* tetragonal YSc$_2$AlC (P4/mmm): DFT-PBEsol bulk modulus 98 GPa